Calculated properties

Crystal & Space group & Functional & Result \\
\hline
C$_{24}$H$_{21}$F$_2$NO$_3$ & P1, no. 1 & r2SCAN+rVV10 & electron effective mass at 17° from the a axis 4.1 m0; electron effective mass at 18° from the c axis 7.6 m0; electron effective mass perpendicular to the ac plane 25 m0 \\
K$_2$Nd(NO$_3$)$_5$·2H$_2$O & Fdd2, no. 43 & r2SCAN meta-GGA & electron effective mass along the a axis 9.9 m0; effective electron mass in the c direction 30 m0 \\
C$_4$H$_{12}$Cl$_3$CuN$_2$ & C2/c, no. 15 & r2SCAN+rVV10 & electron effective mass at 7° from the c axis 0.73 m0; effective electron mass in the b direction 0.84 m0; m$_e$* (7° from a*) 1.1 m0 \\
C$_4$H$_{12}$I$_5$N & C2/c, no. 15 & r2SCAN+rVV10 & effective electron mass in the b direction 0.24 m0; electron effective mass along the a axis 0.24 m0 \\
TlCaVCl$_6$ & P312, no. 149 & r2SCAN+U+rVV10 & m$_e$* in the ab plane 46 m0; effective electron mass in the c direction 8.0 m0 \\
KAgMnBr6 & P312 & r2SCAN+U+rVV10 & m$_e$* in the ab plane 3.2 m0 \\
LaBi$_3$O$_4$Cl$_4$ & Amm2, no. 38 & r2SCAN meta-GGA & effective electron mass in the b direction 0.33 m0; electron effective mass along the a axis 0.33 m0; effective electron mass in the c direction 0.49 m0 \\
Rb3TlNp2S6 & C2/m & r2SCAN+rVV10 & effective electron mass in the b direction 22 m0 \\
SrLa$_4$Si$_3$O$_{13}$ & P6$_3$, no. 173 & r2SCAN meta-GGA & m$_e$* in the ab plane 19 m0; effective electron mass in the c direction 22 m0 \\
C4H14N16O2 & P-1 & r2SCAN+rVV10 & electron effective mass at 7° from the a axis 17 m0 \\
CsNaRe2O8 & P-3m1 & r2SCAN meta-GGA & m$_e$* in the ab plane 8.1 m0; effective electron mass in the c direction 20 m0 \\
Y2SnSe4 & Cmcm & r2SCAN+rVV10 & electron effective mass along the a axis 0.30 m0; effective electron mass in the b direction 0.61 m0; effective electron mass in the c direction 9.8 m0 \\
Tl$_2$TcI$_4$Br$_2$ & C2/m, no. 12 & r2SCAN+rVV10 & effective electron mass in the b direction 0.73 m0; electron effective mass at 12° from the c axis 1.3 m0; m$_e$* (12° from a*) 3.9 m0 \\
Rb$_2$ZnSnCl$_6$ & P1, no. 1 & r2SCAN+rVV10 & electron m* at 19° relative to the a–b plane normal 0.47 m0; conduction-band effective mass at 14° from [110] 1.4 m0; conduction-band effective mass at 13° from [1$\bar{1}$1] 4.0 m0 \\
Na$_2$(SH)I & P2$_1$/m, no. 11 & r2SCAN meta-GGA & m$_e$* (2° from a*) 0.36 m0; m$_e$* perpendicular to that axis 0.31 m0 \\
KReH2Cl8 & P-1 & r2SCAN+rVV10 & conduction-band effective mass at 10° from [101] 3.2 m0; m$_e$* (25° from a*) 4.2 m0 \\
K3Tb2ErO6 & C2/m, monoclinic & r2SCAN meta-GGA & conduction-band effective mass at 17° from [10$\bar{1}$] 0.68 m0; m$_e$* perpendicular to that axis 0.67 m0 \\
EuICl & Pnma, no. 62 & r2SCAN+rVV10 & effective electron mass in the b direction 0.46 m0; electron effective mass along the a axis 0.51 m0; effective electron mass in the c direction 0.58 m0 \\
In$_2$GaAs$_3$ & I$\bar{4}$m2, no. 119 & r2SCAN+rVV10 & m$_e$* in the ab plane 0.026 m0; effective electron mass in the c direction 0.035 m0 \\
BaCaSn$_2$O$_6$ & Pmc2$_1$, no. 26 & r2SCAN meta-GGA & effective electron mass in the c direction 0.34 m0; electron effective mass along the a axis 0.37 m0; effective electron mass in the b direction 0.41 m0 \\
Sr$_2$BeHfS$_5$ & Cmc2$_1$, no. 36 & r2SCAN meta-GGA & electron effective mass along the a axis 0.23 m0; effective electron mass in the c direction 0.91 m0; effective electron mass in the b direction 2.8 m0 \\
Cd$_2$OSe & I$\bar{4}$2d, no. 122 & r2SCAN meta-GGA & m$_e$* in the ab plane 0.089 m0; effective electron mass in the c direction 0.058 m0 \\
BaSeF & C2/m, no. 12 & r2SCAN+rVV10 & conduction-band effective mass at 21° from [101] 1.3 m0; conduction-band effective mass at 11° from [10$\bar{1}$] 2.7 m0; effective electron mass in the b direction 4.5 m0 \\
K2CuTaSe4 & Fddd & r2SCAN+rVV10 & electron effective mass along the a axis 0.99 m0; effective electron mass in the b direction 2.0 m0; effective electron mass in the c direction 11 m0 \\